Calculated properties

hydroxylated wurtzite ZnO(0001), with 5.6 bridging OH per nm², surface Zn atom (bonded to 4 O; 1.3 Å below the adsorbate-free surface's top heavy atom; one of 2 alike) beside intact adsorbed N2H4, coverage 0.92 per nm² | HSE06 ΔSCF on r2SCAN+rVV10 geometries (remark: the slab has an unscreened polarization field; the slab's own field lowers the top's lines by roughly 0.2 eV against the substrate's; a bond of the surface opens) | ΔE_B(Zn 2p3/2) relative to the substrate line: 0.60 eV